Task: estimate the binary-encounter-Bethe (BEB) theory on Hartree-Fock orbitals with an ωB97M-V threshold result for gaseous RhMe(CO) (name: carbonyl(methyl)rhodium) (remark: not checked against measurements; Hartree-Fock's electronic state may differ from DFT's).
Answer: maximum of the total ionization cross section σ_ion(E) for electron collisions 11.9 Å² and electron kinetic energy at the ionisation cross-section peak (E_peak) 80 eV

Task: estimate the binary-encounter-Bethe (BEB) theory on Hartree-Fock orbitals with an ωB97M-V threshold result for gaseous Zr(NMe2)3 (name: tris(dimethylamido)zirconium) (remark: not checked against measurements; Hartree-Fock's electronic state may differ from DFT's).
Answer: maximum of the total ionization cross section σ_ion(E) for electron collisions 28.4 Å² and electron kinetic energy at the ionisation cross-section peak (E_peak) 74 eV

Q: What does binary-encounter-Bethe (BEB) theory on Hartree-Fock orbitals with an ωB97M-V threshold give for gaseous CoCl2(py) (name: dichloro(pyridine)cobalt) (remark: not checked against measurements; its ionization threshold is unsure; Hartree-Fock's electronic state may differ from DFT's)?
A: The maximum of the total ionization cross section σ_ion(E) for electron collisions is 19.9 Å² and the electron kinetic energy at the ionisation cross-section peak (E_peak) is 78 eV.

Q: What does binary-encounter-Bethe (BEB) theory on Hartree-Fock orbitals with an ωB97M-V threshold give for gaseous SnH3(OMe) (name: trihydrido(methoxo)tin) (remark: not checked against measurements)?
A: The maximum of the total ionization cross section σ_ion(E) for electron collisions is 9.24 Å² and the electron kinetic energy at the ionisation cross-section peak (E_peak) is 72 eV.

Q: What does binary-encounter-Bethe (BEB) theory on Hartree-Fock orbitals with an ωB97M-V threshold give for gaseous Ni(CO)2(CNMe) (name: dicarbonyl(methyl isocyanide)nickel) (remark: not checked against measurements; its ionization threshold is unsure; Hartree-Fock's electronic state may differ from DFT's)?
A: The maximum of the total ionization cross section σ_ion(E) for electron collisions is 14.2 Å² and the electron kinetic energy at the ionisation cross-section peak (E_peak) is 100 eV.

Task: estimate the binary-encounter-Bethe (BEB) theory on Hartree-Fock orbitals with an ωB97M-V threshold result for gaseous Rh(PF3)3 (name: tris(trifluorophosphine)rhodium) (remark: not checked against measurements; Hartree-Fock's electronic state may differ from DFT's).
Answer: maximum of the total ionization cross section σ_ion(E) for electron collisions 19.4 Å² and electron kinetic energy at the ionisation cross-section peak (E_peak) 110 eV

Task: estimate the binary-encounter-Bethe (BEB) theory on Hartree-Fock orbitals with an ωB97M-V threshold result for gaseous BrF5 (name: bromine pentafluoride) (remark: not checked against measurements).
Answer: maximum of the total ionization cross section σ_ion(E) for electron collisions 7.46 Å² and electron kinetic energy at the ionisation cross-section peak (E_peak) 124 eV

Q: What does binary-encounter-Bethe (BEB) theory on Hartree-Fock orbitals with an ωB97M-V threshold give for gaseous FeOF (name: fluorooxoiron) (remark: not checked against measurements; its ionization threshold is unsure; Hartree-Fock's electronic state may differ from DFT's; a ground state's spin is unsure)?
A: The maximum of the total ionization cross section σ_ion(E) for electron collisions is 5.14 Å² and the electron kinetic energy at the ionisation cross-section peak (E_peak) is 118 eV.

Q: What does binary-encounter-Bethe (BEB) theory on Hartree-Fock orbitals with an ωB97M-V threshold give for gaseous CoMe(CO)2 (name: dicarbonyl(methyl)cobalt) (remark: not checked against measurements; its ionization threshold is unsure; Hartree-Fock's electronic state may differ from DFT's)?
A: The maximum of the total ionization cross section σ_ion(E) for electron collisions is 10.7 Å² and the electron kinetic energy at the ionisation cross-section peak (E_peak) is 94 eV.

Task: estimate the binary-encounter-Bethe (BEB) theory on Hartree-Fock orbitals with an ωB97M-V threshold result for gaseous MoOCl3 (name: trichlorooxomolybdenum) (remark: not checked against measurements; Hartree-Fock's electronic state may differ from DFT's).
Answer: maximum of the total ionization cross section σ_ion(E) for electron collisions 13.4 Å² and electron kinetic energy at the ionisation cross-section peak (E_peak) 78 eV

Q: What does binary-encounter-Bethe (BEB) theory on Hartree-Fock orbitals with an ωB97M-V threshold give for gaseous Mo(EtCp)(CO)2(NO) (name: dicarbonyl(ethylcyclopentadienyl)(nitrosyl)molybdenum) (remark: not checked against measurements; its ionization threshold is unsure; Hartree-Fock's electronic state may differ from DFT's)?
A: The maximum of the total ionization cross section σ_ion(E) for electron collisions is 28.2 Å² and the electron kinetic energy at the ionisation cross-section peak (E_peak) is 81 eV.

Task: estimate the binary-encounter-Bethe (BEB) theory on Hartree-Fock orbitals with an ωB97M-V threshold result for gaseous BBrI2 (name: bromodiiodoborane) (remark: not checked against measurements).
Answer: maximum of the total ionization cross section σ_ion(E) for electron collisions 15.6 Å² and electron kinetic energy at the ionisation cross-section peak (E_peak) 58 eV

Task: estimate the binary-encounter-Bethe (BEB) theory on Hartree-Fock orbitals with an ωB97M-V threshold result for gaseous GaMe(OSiH3) (name: methyl(siloxo)gallium) (remark: not checked against measurements).
Answer: maximum of the total ionization cross section σ_ion(E) for electron collisions 11.2 Å² and electron kinetic energy at the ionisation cross-section peak (E_peak) 74 eV

Q: What does binary-encounter-Bethe (BEB) theory on Hartree-Fock orbitals with an ωB97M-V threshold give for gaseous TaO2H (name: hydridodioxotantalum) (remark: not checked against measurements; Hartree-Fock's electronic state may differ from DFT's)?
A: The maximum of the total ionization cross section σ_ion(E) for electron collisions is 7.56 Å² and the electron kinetic energy at the ionisation cross-section peak (E_peak) is 85 eV.

Task: estimate the binary-encounter-Bethe (BEB) theory on Hartree-Fock orbitals with an ωB97M-V threshold result for gaseous HfFCl (name: chlorofluorohafnium) (remark: not checked against measurements; Hartree-Fock's electronic state may differ from DFT's).
Answer: maximum of the total ionization cross section σ_ion(E) for electron collisions 8.50 Å² and electron kinetic energy at the ionisation cross-section peak (E_peak) 71 eV

Q: What does binary-encounter-Bethe (BEB) theory on Hartree-Fock orbitals with an ωB97M-V threshold give for gaseous HfCp2Cl2 (name: dichlorobis(cyclopentadienyl)hafnium) (remark: not checked against measurements; Hartree-Fock's electronic state may differ from DFT's)?
A: The maximum of the total ionization cross section σ_ion(E) for electron collisions is 30.6 Å² and the electron kinetic energy at the ionisation cross-section peak (E_peak) is 73 eV.

Q: What does binary-encounter-Bethe (BEB) theory on Hartree-Fock orbitals with an ωB97M-V threshold give for gaseous GaMeCl (name: chloro(methyl)gallium) (remark: not checked against measurements)?
A: The maximum of the total ionization cross section σ_ion(E) for electron collisions is 9.31 Å² and the electron kinetic energy at the ionisation cross-section peak (E_peak) is 70 eV.

Task: estimate the binary-encounter-Bethe (BEB) theory on Hartree-Fock orbitals with an ωB97M-V threshold result for gaseous YH(vinyl)2 (name: hydridodivinylyttrium) (remark: not checked against measurements; Hartree-Fock's electronic state may differ from DFT's).
Answer: maximum of the total ionization cross section σ_ion(E) for electron collisions 14.8 Å² and electron kinetic energy at the ionisation cross-section peak (E_peak) 68 eV

Task: estimate the binary-encounter-Bethe (BEB) theory on Hartree-Fock orbitals with an ωB97M-V threshold result for gaseous AlMe3(NMe3) (name: trimethyl(trimethylamine)aluminium) (remark: not checked against measurements).
Answer: maximum of the total ionization cross section σ_ion(E) for electron collisions 22.8 Å² and electron kinetic energy at the ionisation cross-section peak (E_peak) 72 eV

Q: What does binary-encounter-Bethe (BEB) theory on Hartree-Fock orbitals with an ωB97M-V threshold give for gaseous CuCl(CNMe) (name: chloro(methyl isocyanide)copper) (remark: not checked against measurements; its ionization threshold is unsure; Hartree-Fock's electronic state may differ from DFT's)?
A: The maximum of the total ionization cross section σ_ion(E) for electron collisions is 11.8 Å² and the electron kinetic energy at the ionisation cross-section peak (E_peak) is 88 eV.

Task: estimate the binary-encounter-Bethe (BEB) theory on Hartree-Fock orbitals with an ωB97M-V threshold result for gaseous InCl(NMe2)2 (name: chlorobis(dimethylamido)indium) (remark: not checked against measurements).
Answer: maximum of the total ionization cross section σ_ion(E) for electron collisions 22.1 Å² and electron kinetic energy at the ionisation cross-section peak (E_peak) 77 eV

Q: What does binary-encounter-Bethe (BEB) theory on Hartree-Fock orbitals with an ωB97M-V threshold give for gaseous RhBr(CO)2 (name: bromodicarbonylrhodium) (remark: not checked against measurements; Hartree-Fock's electronic state may differ from DFT's)?
A: The maximum of the total ionization cross section σ_ion(E) for electron collisions is 13.6 Å² and the electron kinetic energy at the ionisation cross-section peak (E_peak) is 82 eV.

Q: What does binary-encounter-Bethe (BEB) theory on Hartree-Fock orbitals with an ωB97M-V threshold give for gaseous RhFCl2 (name: dichlorofluororhodium) (remark: not checked against measurements; Hartree-Fock's electronic state may differ from DFT's)?
A: The maximum of the total ionization cross section σ_ion(E) for electron collisions is 10.8 Å² and the electron kinetic energy at the ionisation cross-section peak (E_peak) is 84 eV.

Task: estimate the binary-encounter-Bethe (BEB) theory on Hartree-Fock orbitals with an ωB97M-V threshold result for gaseous B(CH2Ph)Cl2 (name: (benzyl)dichloroborane) (remark: not checked against measurements).
Answer: maximum of the total ionization cross section σ_ion(E) for electron collisions 22.2 Å² and electron kinetic energy at the ionisation cross-section peak (E_peak) 74 eV

Task: estimate the binary-encounter-Bethe (BEB) theory on Hartree-Fock orbitals with an ωB97M-V threshold result for gaseous RhS (name: rhodium monosulfide) (remark: not checked against measurements; Hartree-Fock's electronic state may differ from DFT's).
Answer: maximum of the total ionization cross section σ_ion(E) for electron collisions 9.38 Å² and electron kinetic energy at the ionisation cross-section peak (E_peak) 66 eV

Q: What does binary-encounter-Bethe (BEB) theory on Hartree-Fock orbitals with an ωB97M-V threshold give for gaseous BF3(OH2) (name: aquatrifluoroboron) (remark: not checked against measurements; its ionization threshold is unsure)?
A: The maximum of the total ionization cross section σ_ion(E) for electron collisions is 6.37 Å² and the electron kinetic energy at the ionisation cross-section peak (E_peak) is 118 eV.

Q: What does binary-encounter-Bethe (BEB) theory on Hartree-Fock orbitals with an ωB97M-V threshold give for gaseous AlF3(OMe2) (name: (dimethyl ether)trifluoroaluminium) (remark: not checked against measurements)?
A: The maximum of the total ionization cross section σ_ion(E) for electron collisions is 11.1 Å² and the electron kinetic energy at the ionisation cross-section peak (E_peak) is 102 eV.

Q: What does binary-encounter-Bethe (BEB) theory on Hartree-Fock orbitals with an ωB97M-V threshold give for gaseous 1,4-C6H4(NH2)2 (name: 1,4-diaminobenzene)?
A: The maximum of the total ionization cross section σ_ion(E) for electron collisions is 17.4 Å².

Q: What does binary-encounter-Bethe (BEB) theory on Hartree-Fock orbitals with an ωB97M-V threshold give for gaseous InH(NMe2)2 (name: bis(dimethylamido)hydridoindium) (remark: not checked against measurements)?
A: The maximum of the total ionization cross section σ_ion(E) for electron collisions is 20.1 Å² and the electron kinetic energy at the ionisation cross-section peak (E_peak) is 76 eV.

Q: What does binary-encounter-Bethe (BEB) theory on Hartree-Fock orbitals with an ωB97M-V threshold give for gaseous BiMe2 (name: dimethylbismuth) (remark: not checked against measurements)?
A: The maximum of the total ionization cross section σ_ion(E) for electron collisions is 11.4 Å² and the electron kinetic energy at the ionisation cross-section peak (E_peak) is 60 eV.

Task: estimate the binary-encounter-Bethe (BEB) theory on Hartree-Fock orbitals with an ωB97M-V threshold result for gaseous c-C3F6 (name: hexafluorocyclopropane).
Answer: maximum of the total ionization cross section σ_ion(E) for electron collisions 9.66 Å²

Task: estimate the binary-encounter-Bethe (BEB) theory on Hartree-Fock orbitals with an ωB97M-V threshold result for gaseous VO(OH)3 (name: trihydroxooxovanadium) (remark: not checked against measurements; Hartree-Fock's electronic state may differ from DFT's).
Answer: maximum of the total ionization cross section σ_ion(E) for electron collisions 9.18 Å² and electron kinetic energy at the ionisation cross-section peak (E_peak) 102 eV